DFT results

According to hybrid DFT (HSE06), Ba2CaB2N4 (space group Cmmm, No. 65) has a calculated VBM–CBM gap of 2.81 eV.

According to DFT (r2SCAN), Y3Ga4IrO12 (space group Ia-3) has a density ρ of 6.55 g/cm³, a decomposition energy ΔE_d (compound minus competing phases) of 37 meV atom⁻¹ and an E_coh of 5.84 eV atom⁻¹.

At the r2SCAN+rVV10 level, Zn2Ti3Se2S6 (space group P43212, No. 96) shows a volume per atom of 20.5 Å³/atom.

At the DFT (r2SCAN) level, Zn2SnGeP4 (space group I-4) shows a hydrogenic acceptor binding energy of 46.2 meV, a hydrogenic donor binding energy of 22.6 meV, an effective Bohr radius of a hydrogenic donor of 25.2 Å and an effective static dielectric constant seen by a point charge of 12.6.

At the DFT (r2SCAN) level, ZnTa3Se6 (space group P6322) shows a density ρ of 8.72 g/cm³, a decomposition energy ΔE_d (compound minus competing phases) of 22 meV atom⁻¹, an E_coh of 4.92 eV atom⁻¹ and a total density of states (TDOS) at E_F of 0.31 per eV per atom.

According to hybrid DFT (HSE06), Na4Li3Ba8AgTe8F8 (space group Pmm2, No. 25) has a calculated VBM–CBM gap of 3.23 eV.

At the r2SCANh level, KY2PS2 (space group P-3m1, No. 164) shows a calculated minimum direct energy gap of 2.57 eV, a calculated band gap including spin-orbit coupling of 1.62 eV and a density ρ of 3.47 g/cm³.

According to DFT (r2SCAN), ordered ScSb0.5As0.5 (space group P4/nmm, No. 129) has a shear modulus G of 48 GPa and a Young's modulus of 120 GPa.

According to DFT (r2SCAN), BaSr2IF5 (space group P4/nmm) has a volume per atom of 21.1 Å³/atom.

According to r2SCAN+rVV10, Cs2Th5Sb6 (space group R-3m) has a volume per atom of 39.4 Å³/atom.

According to DFT (r2SCAN), Ga2SiO5 (space group Pnnm, No. 58) has a density ρ of 4.42 g/cm³, a decomposition energy ΔE_d (compound minus competing phases) of 19 meV atom⁻¹ and an E_coh of 5.49 eV atom⁻¹.

At the DFT (r2SCAN) level, GaAl2N3 (space group I-4m2, No. 119) shows a ΔE_f of -1.28 eV atom⁻¹.

At the r2SCAN+rVV10 level, CsNb16Si4Te8Se8 (space group P4/m, No. 83) shows a ΔE_f of -0.89 eV atom⁻¹.

At the DFT (r2SCAN) level, Ba2Cu2ThS5 (space group C2/m) shows a density ρ of 5.49 g/cm³, a decomposition energy ΔE_d (compound minus competing phases) of -45 meV atom⁻¹ and an E_coh of 5.06 eV atom⁻¹.

At the r2SCAN+rVV10 level, In4Al4SbAs7 (space group P2, No. 3) shows a shear modulus G of 35 GPa and a Young's modulus of 88 GPa.

At the DFT (r2SCAN) level, ordered W0.5Mo0.5B (space group Pmc21, No. 26) shows a K_0 of 340 GPa.

At the DFT (r2SCAN) level, K2(NO2)(NO3) (space group P21/m, No. 11) shows a self-trapped hole (STH) binding energy of 1.49 eV and an energy of the self-trapped hole level above the valence band maximum of 3.07 eV.

According to r2SCAN+rVV10, PbS3 (space group P-421m, No. 113) has a net magnetic moment μ of 0.00 μB per atom.

According to DFT (r2SCAN), CaThPa2O8 (space group P4/mmm) has a volume per atom of 13.4 Å³/atom.

At the HSE06 with spin-orbit coupling where it matters, at 300 K level, chalcopyrite silver aluminum disulfide shows a HSE06 hole DOS mass of 5.95 m_e.

According to DFT (r2SCAN), Mg5PtV12O36 (space group P-1, No. 2) has a shear modulus G of 40 GPa and a Young's modulus of 98 GPa.

According to r2SCAN+rVV10, the (100) surface of AgInS2 (space group Pna21) has an E_surf of 0.55 J/m^2.

According to r2SCAN+rVV10, NaCr4Ru(CO)20(C2HNF2)3(CN)F2 (space group P1, No. 1) has a net magnetic moment μ of 0.06 μB per atom.

At the DFT (r2SCAN) level, Zr2GaSi3 (space group Pmma, No. 51) shows a ΔE_f of -0.65 eV atom⁻¹.